First-principles data

| Compound | Symmetry | System | Method | Remark | Result |
|---|---|---|---|---|---|
| rutile SnO2 | P42/mnm | Os on Sn's site, charge +2, atom: Sn with 6 O at 2.04 to 2.25 Å, 3.8 Å from the defect | HSE06 ΔSCF on r²SCAN geometries | such values missed their lab check, which had only other elements | EB(Sn 3d) − EB(Sn 3d, perfect crystal) 0.77 eV |
| ZnO | - | complex of zinc-site tin and zinc-site copper (SnZn–CuZn), charge +1, atom: Sn with 4 O at 1.95 to 2.04 Å, part of the defect | r²SCAN ΔSCF | such values missed their lab check, which had only other elements; less sure, as charge may have moved towards the hole | Sn 3d core-level shift with respect to Sn_Zn in the +2 charge state -0.77 eV; final-state component of the Sn 3d CLS (vs. Sn_Zn with q = +2) -0.17 eV |
| Ge | - | complex of a substitutional tin dopant and a substitutional boron dopant (SnGe–BGe), at the measured lattice, charge -1, atom: Sn with 1 B at 2.30 Å and 3 Ge at 2.61 Å, part of the defect | HSE06 ΔSCF on r²SCAN geometries | such values missed their lab check, which had only other elements; one k-point can split like atoms by about 0.3 eV | Sn 3d core-level shift with respect to Sn_Ge in the 0 charge state -0.29 eV |
| alpha-quartz SiO2 | P3221, no. 154 | complex of interstitial lithium and silicon-site tin (Li_i–Sn_Si), charge +1, atom: Sn with 4 O at 1.89 to 1.96 Å, part of the defect | r²SCAN ΔSCF | such values missed their lab check, which had only other elements | Sn 3d core-level shift with respect to Sn_Si in the 0 charge state 1.22 eV; Sn 3d initial-state CLS vs. Sn_Si (q = 0) 1.27 eV; final-state component of the Sn 3d CLS (vs. Sn_Si with q = 0) -0.05 eV |
| diamond cubic Si | Fd-3m | B on Si's site next to Sn on Si's site, charge -1, atom: Sn with 1 B at 2.29 Å and 3 Si at 2.56 Å, part of the defect | HSE06 ΔSCF on r²SCAN geometries | such values missed their lab check, which had only other elements; one k-point can split like atoms by about 0.3 eV | Sn 3d core-level shift with respect to Sn_Si in the 0 charge state -0.40 eV |